{"formula": "hydroxylated wurtzite ZnO(0001), with 5.6 bridging OH per nm², after replacing 0.9 OH per nm² by Br", "case": "reaction OH(surface) + HBr(g) → Br(surface) + H2O(g), 1.08 nm² cell", "xc": "RPBE//r²SCAN+rVV10", "remark": "not checked against measurements; a rebuilt layer, which a real surface needn't reach; the polar slab has an unscreened field", "ΔEr averaged over coverage from 0 to this value [eV]": -1.34}
{"formula": "interstitial O in amorphous In-Ga-Zn oxide (In:Ga:Zn = 1:4:1)", "case": "charge -2, as an oxide ion, with O bonded to Ga at 1.86 Å, Ga at 1.91 Å, In at 2.40 Å", "xc": "r2SCAN", "remark": "a learned potential made the glass", "highest harmonic wavenumber of the defect with the host atoms frozen [cm^-1]": 651, "net Bader charge of that oxygen atom [e]": -1.32}
{"formula": "cubic Mo (molybdenum)", "sg": "Im-3m, #229", "case": "[1-11]-oriented step edge on the (110) face, average over 10-fold coordinated Mo atoms (neighbors within 3.25 Å) on the stepped (6 5 -1) surface with 14.1 Å wide terraces and unreconstructed single-layer steps", "xc": "PBEsol", "outward relaxation perpendicular to the vicinal surface relative to the bulk-terminated position [angstrom]": -0.09, "average change from bulk in the lengths of bonds to neighboring atoms [%]": -1.3, "εd − EF (occupied states only) [eV]": -2.35}
{"formula": "Si(110) with H termination away from the reaction site", "case": "reaction SiHCl(g) → SiHCl* (addition to dangling bonds; the Si atom bridges the two sites) at two bonded surface atoms (bare Ge and bare Ge), 1.25 nm² supercell", "xc": "r²SCAN+rVV10", "shorter of the two new Si-Ge bond distances in the product [angstrom]": 2.35, "Si–Ge bond distance in the final state (FS) for the longer of the two new bonds [angstrom]": 2.35}
{"formula": "amorphous InGaZnO4 with a low mass density of 4.75 g cm⁻³", "case": "Zn atom (bonded to 5 O; to 4 O without the defect; 2.77 Å from the defect) at interstitial H (charge +1; as a hydroxyl; nearest metals Ga at 2.4 Å, In at 2.6 Å, Zn at 2.8 Å, Ga at 3.2 Å and Zn at 3.3 Å)", "xc": "r2SCAN", "remark": "such values missed their lab check; a learned potential made the glass", "C_Q(⁶⁷Zn) [MHz]": 43.2, "electric-field-gradient (EFG) asymmetry η": 0.60}
{"formula": "hexagonal SiC (silicon carbide)", "sg": "P63mc, #186", "case": "Al substituting for Si at the (0001) stacking fault, (4,1) in Zhdanov notation,, 4H, Zhdanov symbol read toward the Si-face, q = -1, referenced to its hexagonal site in bulk on the low-energy side of the polar stacking fault", "xc": "HSE06 on r²SCAN geometries (VASP)", "remark": "not checked against measurements; uncertain by about 0.005 eV from the potential step across the fault", "site energy ΔE in a cubic stacking environment, 0.3 Å from the centre of the planar defect towards the cation-terminated face [eV]": 0.012, "relative defect energy ΔE at a cubic (k) site 2.2 Å from the fault mid-plane towards the anion-polar face [eV]": 0.084, "segregation energy in a hexagonally stacked layer 2.8 Å from the fault centre towards the cation face [eV]": -0.069}
{"formula": "(Al + F)-doped rutile TiO2 (8-f.u. cell, 2 Ti replaced with Al, 2 O replaced with F)", "case": "lowest-energy configuration in the search, zero-stress geometry, symmetry Cm, a ≤ b along the parent rutile axes", "xc": "PBEsol on r²SCAN+rVV10 geometries", "remark": "this method missed its lab check", "aa component of the electronic dielectric tensor": 5.38, "optical dielectric constant along the b axis": 5.38, "cc component of the high-frequency dielectric tensor ε∞": 6.52}
{"formula": "the gas-phase reaction GaMe2(OiPr) + H2O → GaMe2(OH) + iPrOH", "xc": "PBE0-D3(BJ)", "absolute value of the TS imaginary frequency [cm^-1]": 867, "d(O-H) of the breaking bond in the transition state [angstrom]": 1.195, "d(Ga-O) of the breaking bond in the transition state [angstrom]": 1.981, "TS O-H bond distance (bond being made) [angstrom]": 1.234, "TS Ga-O bond distance (bond being made) [angstrom]": 2.015}
{"formula": "alpha-quartz silica", "sg": "P3221, #154", "case": "O vacancy, net magnetization 0 μB (q = +2), 1 μB (q = +1)", "xc": "r2SCAN", "remark": "one charge is never the lowest (negative U); other motions may carry the capture; the carrier changes its orbital on the way; one vibration describes it poorly; such barriers missed their lab check, and real ones can be far lower", "Marcus activation energy for electron capture by the defect in charge state +2 [eV]": 0.33}
{"formula": "SbBr3(s)", "case": "molecular crystal, space group Pnma", "xc": "r²SCAN+rVV10//rev-vdW-DF2", "remark": "the same calculation in rev-vdW-DF2 missed its lab check on differences between like compounds; melting and decomposition are ignored; the crystal's bond lengths may be wrong, to judge by measurements", "decimal logarithm of the saturated vapour pressure in Pa at 25 °C": 1.1, "decimal logarithm of the saturated vapour pressure in Pa at 75 °C": 3.0, "decimal logarithm of the saturated vapour pressure in Pa at 125 °C": 4.3, "sublimation temperature T_sub at a vapour pressure of 1 mmHg [K]": 324}
{"formula": "parallel-plate capacitor of wurtzite-type AlN(0001) with both W(110) plates grounded", "case": "monodomain ferroelectric 6 cation layers thick, bcc W strained to be commensurate with it, sharp interfaces", "xc": "PBEsol with a finer k-mesh on r²SCAN+rVV10 geometries", "remark": "the same calculation in HSE06 missed its lab check; the film is so thin that its interfaces distort its middle", "n-type Schottky barrier with polarisation pointing away from the interface [eV]": 1.70, "electron barrier height for polarization directed toward the interface [eV]": 2.47, "EF − EV at the interface that the polarisation points away from [eV]": 2.55, "Schottky barrier for holes ΦBp (P toward the contact) [eV]": 1.78}
{"formula": "elementary step Nb(CH3O)* → Nb* + CH3O* on the Si-terminated NbSi2(10-12) slab", "xc": "RPBE//rev-vdW-DF2", "remark": "the surface itself rearranges; a much lower path may exist; an earlier saddle may be higher", "transition-state energy relative to the adsorbed reactant [eV]": 1.45}
{"formula": "GaN (gallium nitride)", "case": "As at the Ga position, net magnetization 1 μB (q = +1), 0 μB (q = 0)", "xc": "r2SCAN", "remark": "one charge is never the lowest (negative U); such values missed their lab check", "relaxation energy in charge state +1, from the equilibrium geometry of charge state 0 [eV]": 1.24}
{"formula": "cubic AlAs (aluminum arsenide)", "sg": "F-43m, #216", "case": "(110) APB, with in-plane displacement from the ideal configuration, biaxial strain ε∥ = +2%", "xc": "r2SCAN", "normal displacement across the fault (positive for expansion) [angstrom]": 0.092}
{"formula": "the reaction Ru(EtCp)2* → Ru(EtCp)* + (EtCp)* on Ru(10-11)", "xc": "harmonic transition-state theory on optB88-vdW//rev-vdW-DF2", "remark": "the same calculation in rev-vdW-DF2 missed its lab check on barriers; the saddle is mainly another motion than the bond's breaking", "200 °C forward rate constant, log10(k/s⁻¹)": 0.0, "300 °C forward rate constant, log10(k/s⁻¹)": 2.4, "400 °C forward rate constant, log10(k/s⁻¹)": 4.0, "common logarithm of the rate constant of the back reaction in s⁻¹ per site, at 300 °C and unit coverages": -23.5, "base-10 logarithm of the reactive sticking coefficient at 300 °C": -1.0}
{"formula": "monoclinic Al7BN8", "sg": "Cm, #8", "case": "Zn interstitial defect, ordered phase of the alloy", "xc": "r²SCAN with HSE06 band edges", "remark": "a lower state may be missing; the guest may have taken a host atom's site", "zero-phonon line for hole capture in charge state +1 [eV]": 2.77, "relaxation energy E_rel (hole capture, initial charge +1) [eV]": 1.30, "⟨ħω⟩ (h⁺ capture, initial q = +1) [meV]": 83, "lower bound on the Huang–Rhys factor S for hole capture in charge state +1": 15.7, "classical activation energy for non-radiative capture of a hole by the defect with charge +1 [eV]": 0.42, "emission bandwidth at 300 K for hole capture by a center of charge +1 [eV]": 0.80}
{"formula": "polar orthorhombic (Pca21) ZrO2 with La on 6.25% of the cation sites, compensating vacancies on 1.56% of the O sites and uncompensated vacancies on 3.12% of the O sites", "case": "stress-free, one quasi-random Zr30La2O61 cell, single domain, axis 1 the long one and 3 along the polarization as counted from fluorite", "xc": "r²SCAN+rVV10", "remark": "not checked against measurements; the gap is narrow, which makes responses unsure", "stiffness matrix element C11 [GPa]": 338, "stiffness matrix element C22 [GPa]": 347, "stiffness matrix element C33 [GPa]": 332, "stiffness matrix element C23 [GPa]": 117, "stiffness matrix element C13 [GPa]": 107, "stiffness matrix element C12 [GPa]": 137}
{"formula": "AsH⁺ + H + 2e⁻ channel in electron ionization of gaseous AsH2", "xc": "CCSD(T)//ωB97X-D3(BJ)", "remark": "not checked against measurements", "0 K thermochemical threshold energy [eV]": 12.45}
{"formula": "bare (110) facet of InP", "case": "etch step *In + *PH2 + HCl(g) → *In-Cl + PH3(g) (HCl turning PH2 into PH3; once the site has reacted with 2 HCl), 1.47 nm² supercell", "xc": "rev-vdW-DF2//r²SCAN+rVV10", "remark": "not checked against measurements; a higher saddle may lie on the way; the barrier may be largely the molecule's release from another site; the reference surface relaxed to a lower form", "activation energy from the adsorbed state [eV]": 0.63, "saddle-point energy relative to the separated reactants [eV]": -0.01, "ETS − E_products(ads) [eV]": 0.27}
{"formula": "W (110), bare", "case": "reaction [C6H13S]* + HfCl4 → Cl* + [C6H13S]HfCl3 at a full inhibitor layer of hexanethiol (bound by HexSH → C6H13S* + ½ H2; 6.1 per nm²), less one molecule per cell,, surface cell area 1.48 nm²", "xc": "rev-vdW-DF2//r²SCAN+rVV10", "remark": "not checked against measurements; from a constrained structure, not a true saddle; the reference layer relaxed to a lower form; the top may be a constrained point on the way into the layer", "ΔE‡ relative to the separated reactants [eV]": 1.86}
{"formula": "hexagonal AlTi2C", "sg": "P63/mmc, #194", "case": "Ag at the Ti position", "xc": "PBEsol on r²SCAN geometries", "remark": "not checked against measurements", "E_sol(Ag), μ_Ag = E_bulk(Ag), μ_Ti = E_bulk(Ti) [eV]": 3.60}
{"formula": "amorphous oxide with a metal composition of In:Ga:Zn = 3:1:2", "case": "O atom (neighbours Ga at 1.84 Å (which has 4 O), Zn at 1.95 Å (5 O), Zn at 2.04 Å (4 O), In at 2.15 Å (6 O)), quenched sample #2, defects: none, rearranged to lower energy, broadening: 1 eV, energy calibration: measured ZnO peak", "xc": "r²SCAN with half a core hole", "remark": "not checked against measurements; a learned potential made the glass", "peak absorption cross section at the oxygen K edge (1st peak out of 4) [Mb]": 1.28, "O K-edge XAS peak cross-section (peak 2 of 4) [Mb]": 0.89, "σ_peak (O K-edge XAS, peak 3 of 4) [Mb]": 0.84, "cross section at the 4th of 4 maxima in the O K-edge XANES [Mb]": 0.60}
{"formula": "tetragonal (P42/nmc) Hf0.5Zr0.5O2 with uncompensated O vacancies on 3.12% of the O sites", "case": "in-plane lattice fixed to the polar phase's (111) plane at -2% biaxial strain, most stable orientation of this phase, one Hf16Zr16O62 special quasirandom structure", "xc": "r²SCAN+rVV10", "remark": "the tetragonal cell is distorted, and is tetragonal only on average; the atoms moved further after the cell was relaxed, which leaves some stress", "cell volume normalized per cation site [Å^3]": 33.03, "σ∥ (mean in-plane stress, tensile positive) [GPa]": -3.2}
{"formula": "one Ir atom on free-standing pristine monolayer 1H-TaS2", "case": "at the transition state for passing through", "xc": "rev-vdW-DF2", "atom–sheet distance, measured from the sheet's mid-plane [angstrom]": 0.07, "Ir Bader charge [e]": -0.10, "atomic moment of iridium by Hirshfeld analysis [μB]": 0.00, "net spin magnetization [μB]": 0, "minimum Ir–S distance [angstrom]": 2.30, "minimum Ir–Ta distance [angstrom]": 2.32}